DFT results

Task: estimate the transition-state theory on rev-vdW-DF2//r2SCAN+rVV10 result for the reaction Mo(cht)(CO)3 → Mo(cht)(CO)2* + CO* (and then CO leaves to the gas; Mo(cht)(CO)3 = tricarbonyl(cycloheptatriene)molybdenum) at a full inhibitor layer of ethanol (bound by EtOH → C2H5O* + ½ H2; 6.7 per nm²), less one molecule per cell, on bare TiN(100) (1.78 nm² cell, gas at 10 Pa) (remark: not checked against measurements; from a constrained structure, not a true saddle; with estimated vibrations).
Answer: kB T² d ln k/dT for the reaction from the adsorbed state at 250 °C 1.88 eV, log10 of the rate constant from the adsorbed state in s⁻¹ at 250 °C -7.2, log10 of the reverse rate constant in s⁻¹ at 250 °C 6.2 and log10 of the reaction probability per impingement at T = 250 °C -21.2

Task: estimate the transition-state theory on optB88-vdW//r2SCAN+rVV10 result for the reaction [C6H6N]* + Hf(NO3)4 → NO3* + [C6H6N]Hf(NO3)3 at a full inhibitor layer of aniline (bound by aniline + OH* → C6H6N* + H2O; 4.2 per nm²) on a-HfO2 with an OH site density of 6.7 sites/nm² (at a gas pressure of 10 Pa, in a 1.19 nm² simulation cell) (remark: not checked against measurements; one patch of a glass that a learned potential made; with estimated vibrations).
Answer: Arrhenius activation energy for desorption of the gaseous product at 250 °C 1.74 eV and log10 of the first-order rate constant for desorption of the gaseous product in s⁻¹ at 250 °C 4.5